Crystal  System  Method  Remark  Segregation energy from the film's middle (negative if favorable) [eV per Ge]
isolated slab with 6 metal-atom layers built from bulk ferroelectric Pca21 Hf0.5Zr0.5O2 in the (100) orientation  polar axis c, Hf and Zr in alternate planes, 1×2 cell, bare, doped with 1 Ge for Hf per 51 Å² cell, dopants in the second cation layer at the face with the lower vacuum level before doping  one-shot HSE06 on r2SCAN+rVV10 orbitals and geometries  the same calculation in r2SCAN+rVV10 missed its lab check; includes the doped film's leaving its phase with the dopants in the middle  -0.085
isolated slab with 6 metal-atom layers built from bulk ferroelectric Pca21 ZrO2 in the (100) orientation  polar axis c, 1×2 cell, bare, doped with 1 Ge for Zr per 51 Å² cell, dopants in the second cation layer  one-shot HSE06 on r2SCAN+rVV10 orbitals and geometries  the same calculation in r2SCAN+rVV10 missed its lab check; includes the doped film's leaving its phase; includes the doped film's leaving its phase with the dopants in the middle  0.002